Crystal; Symmetry; System; experiment; Theory; Remark; Result
Sc3MgO; Pm-3m, #221; -; -; DFT (r2SCAN); -; "r2SCAN resistivity of a square wire of width 8 nm at 300 K, including any spin-orbit correction 57.1 μΩ-cm; Drude momentum relaxation time of electrons at 300 K in r2SCAN, with any spin-orbit coupling correction included 21.7 fs; phonon-limited resistivity at 77 K from the Ziman formula (r2SCAN, including any spin-orbit correction) 2.42 μΩ-cm; bare plasma frequency from the r2SCAN functional, after any correction for spin-orbit effects 2.84 eV; relative temperature coefficient of the electron-phonon resistivity, d(ln ρ)/dT, at 300 K 0.403 % per K; ρ_max/ρ_min over directions (r2SCAN, SOC-corrected where applicable) 1.00"
Bi2Ge2S5; Pnma, #62; -; -; r²SCAN+rVV10; -; formation energy per atom -0.33 eV per atom
SiTeS; P-1, #2; -; -; r²SCAN, without spin-orbit coupling, averaged at 300 K, over all directions; -; mean hole effective mass m_h* 1.91 m0
In4PbBi3; I4/mcm, #140; (1 1 2) facet; -; DFT (r2SCAN); perhaps lowered by a distortion; specific surface energy 0.32 J/m²
KNa2AsO4; I-42m, #121; -; -; DFT (r2SCAN); -; "r2SCAN-BTE κ_l ∥ a at 300 K 2.74 W/mK; κ_L along b at 300 K (r2SCAN, phonon BTE) 2.74 W/mK; κ_L along c at 300 K (r2SCAN-BTE) 1.60 W/mK; cutoff MFP giving half of the total lattice thermal conductivity at 300 K by the BTE with the r2SCAN meta-GGA 11.6 nm; isotopically pure average lattice thermal conductivity at 300 K (r2SCAN, BTE) 2.36 W/mK; fractional four-phonon contribution to the inverse lifetime of heat-carrying phonons at 300 K from Boltzmann transport theory at the r2SCAN level 24.0 %"
tetragonal double perovskite Ba2HoTaO6; -; -; -; DFT (r2SCAN); -; atomic volume 15.0 A^3/atom
HfGeO4; I41/a; -; -; DFT (r2SCAN); -; "crystal density 8.45 g cm⁻³; signed distance to the hull of all other phases (positive above) -14 meV per atom; E_coh 6.42 eV per atom"
Sc2SnO2; I4/mmm, #139; -; -; r²SCAN+rVV10; -; "crystal density 4.73 g cm⁻³; signed distance to the hull of all other phases (positive above) 87 meV per atom; E_coh 6.24 eV per atom; total DOS at the Fermi energy 0.17 per eV per atom"
LiZn3Ga; Cmcm, #63; -; -; DFT (r2SCAN); -; "elastic shear modulus 40 GPa; modulus of elasticity in tension 100 GPa"
K2AgRhI6; P-3m1; -; -; hybrid DFT (HSE06); -; theoretical band gap E_g 1.68 eV
Na4Ca2MgSi2N6; C2/m, #12; -; -; DFT (r2SCAN); -; magnetization M 0.00 μB per atom
La4Rh2Br3; P-3m1, #164; -; -; Boltzmann equation in r²SCAN+D4; "without scattering by electrons; metallic, and in good metals electrons carry most of the heat; the lattice part leaves out scattering by electrons, so may be too high"; "mean κ_lat at T = 300 K obtained by solving the phonon Boltzmann equation with r2SCAN force constants 1.76 W/mK; κ_lat along the lowest-conductivity axis (T = 300 K, r2SCAN+rVV10) 0.321 W/mK; lattice thermal conductivity anisotropy ratio κ_max/κ_min at 300 K (BTE, r2SCAN) 7.73"
MgHg2Te3; Imm2; temperature: 300; -; DFT (r2SCAN); -; κ_L along c at 300 K (r2SCAN-BTE) 0.79 W/mK
FeOsSi2; P2_1, #4; -; -; r²SCAN, quasi-harmonic to first order; -; "mean linear thermal expansion coefficient at 300 K from r2SCAN 8.2 ppm/°C; r2SCAN average linear TEC in the range 300–1000 K 8.84 ppm/°C; average Grüneisen parameter at 300 K (r2SCAN) 1.79; (∂P/∂T)_V at 300 K (r2SCAN) 5.27 MPa/K"
ordered CuInSe0.5S1.5; C2, #5; -; -; hybrid DFT (HSE06); -; "birefringence Δn (λ = 248 nm, HSE06 bands) 0.168; index of refraction at λ = 248 nm (HSE06) 2.87"
TlCuTiS3; Cmc2_1, #36; -; -; hybrid DFT (HSE06); -; theoretical minimum vertical gap between the valence and conduction bands 1.32 eV
NaPb4S5; Immm, #71; -; -; G0W0 from r²SCAN; -; "G0W0/r2SCAN relative band narrowing at E_F -2 %; G0W0 occupied bandwidth (r2SCAN starting point) 4.90 eV; Fermi-level renormalisation factor Z from single-shot GW on r²SCAN 0.67"
AgZn2GaSe4; I-42m; -; -; strained cells' levels (r²SCAN, without spin-orbit coupling); -; deformation potential constant for holes 2.1 eV
ZrSnO3; R-3; -; -; AMSET without the carriers' screening of phonons (r²SCAN's bands fitted to HSE06's, with spin-orbit coupling); -; "hole mobility at 600 K (AMSET) 14 cm²/(V s); p-type PF_max (AMSET, 600 K) 2.0 μW/(cm K²); AMSET-predicted Seebeck coefficient α at n_h = 10¹⁹ cm⁻³ and T = 600 K 272 μV K⁻¹; peak p-type ZT at 600 K with an assumed lattice thermal conductivity 0.11; second-best-axis μ_p at 600 K computed with AMSET 16 cm²/(V s); Fröhlich scattering rate for holes in the pristine material at 600 K 212.4 per ps"
CuCd2InS4; I-42m, #121; -; -; DFT (PBEsol); -; "crystal density 4.87 g cm⁻³; signed distance to the hull of all other phases (positive above) 10 meV per atom"
Ba3Ta2O8; I4_1/a, #88; -; -; DFT (r2SCAN); -; r2SCAN-BTE phonon thermal conductivity at 300 K, maximised over all directions 1.47 W/mK
ordered Cd0.5Zn0.5S; P-4m2, #115; -; -; DFT (r2SCAN); -; "r2SCAN-BTE κ_l ∥ a at 300 K 14.39 W/mK; κ_L along b at 300 K (r2SCAN, phonon BTE) 14.39 W/mK; κ_L along c at 300 K (r2SCAN-BTE) 13.32 W/mK; cutoff MFP giving half of the total lattice thermal conductivity at 300 K by the BTE with the r2SCAN meta-GGA 168.6 nm; isotopically pure average lattice thermal conductivity at 300 K (r2SCAN, BTE) 14.95 W/mK; fractional four-phonon contribution to the inverse lifetime of heat-carrying phonons at 300 K from Boltzmann transport theory at the r2SCAN level 22.8 %"
Li2ZnGeO4; Pc, #7; (1 0 -2) facet; -; DFT (r2SCAN); -; specific surface energy 1.14 J/m²
ThOS; P4/nmm, #129; -; density = 8.78 g/cm³ (PbFCl type, X-ray density); DFT (r2SCAN); -; "crystal density 8.68 g cm⁻³; signed distance to the hull of all other phases (positive above) -103 meV per atom; E_coh 7.27 eV per atom"
MgZn2Se3; Cc, #9; -; -; r²SCANh, of the electrons alone, at long wavelengths; -; "optical anisotropy Δn 0.010; n 2.307"
HP-LaPtSn; -; -; -; Meep, on r²SCAN; -; "dense-line contrast of the mask 92.6 %; mask ΔBF between two pitches 11.8 nm"
La3SCl3; Pm-3m, #221; -; -; r²SCAN+rVV10; -; formation energy per atom -2.29 eV per atom
Cr3Si-type V3As; -; (3 1 0) facet; -; DFT (r2SCAN); -; specific surface energy 2.51 J/m²
orthorhombic AgInS2; -; (1 1 0) facet; -; DFT (r2SCAN); may be polar; specific surface energy 0.46 J/m²
Ba3Zr2O7; I4/mmm; -; -; hybrid DFT (HSE06); -; theoretical minimum vertical gap between the valence and conduction bands 4.86 eV
Pd13Ge2; P-1; (-211) surface; -; r²SCAN+rVV10; -; work function 5.04 eV
Ga2CrTe4; P-3m1, #164; -; -; G0W0 from PBEsol; -; "G0W0/PBEsol hot-electron lifetime at 2 eV 2.1 fs; PBEsol+G₀W₀ inelastic mean free path (IMFP) of 2 eV electrons 0.6 nm; PBEsol+G₀W₀ inelastic mean free path (IMFP) of 5 eV electrons 0.8 nm; τ_h at 2 eV (G₀W₀, PBEsol starting point) 3.5 fs; hole inelastic mean free path at 2 eV (G0W0 on top of PBEsol) 0.9 nm; majority/minority spin ratio of the hot-electron mean free path at 2 eV from one-shot GW on top of PBEsol 5.41"